## clean Ru(0001) surface, reaction Ru(tmm)(CO)3 → C7H5O3Ru* + H* (by C-H scission; Ru(tmm)(CO)3 = tricarbonyl(trimethylenemethane)ruthenium) at a full inhibitor layer of methanethiol (bound by MeSH → CH3S* + ½ H2; 6.3 per nm²), less one molecule per cell,, lateral cell area 1.57 nm², under 10 Pa of gas
transition-state theory on optB88-vdW//r2SCAN+rVV10 results
remark: not checked against measurements; an unconfirmed saddle; assumes that the H is carried off; other bonds change too; the inhibitors move aside, over an unknown barrier; with estimated vibrations
log10 of the site-normalized net reaction rate in s⁻¹ at 150 °C, with competing channels neglected: -5.3
log10 of the site-normalized net reaction rate in s⁻¹ at 250 °C, with competing channels neglected: -4.5
log10 of the site-normalized net reaction rate in s⁻¹ at 350 °C, with competing channels neglected: -4.0

## a-SiO2 with a surface OH coverage of 4.1 per nm², reaction O-H* + MoO2Br2 → O-MoO2Br* + HBr at a full inhibitor layer of (dimethylamino)trimethylsilane (bound by SiMe3(NMe2) + H* → SiC3H9* + C2H7N; 2.8 per nm²), lateral cell area 1.45 nm², under 10 Pa of gas
transition-state theory on optB88-vdW//r2SCAN+rVV10 results
remark: not checked against measurements; one patch of a glass that a learned potential made; the slab has a lower form; with estimated vibrations
log10 of the site-normalized net reaction rate in s⁻¹ at 250 °C, with competing channels neglected: -9.0
log10 of the site-normalized net reaction rate in s⁻¹ at 400 °C, with competing channels neglected: -7.3
log10 of the site-normalized net reaction rate in s⁻¹ at 550 °C, with competing channels neglected: -6.2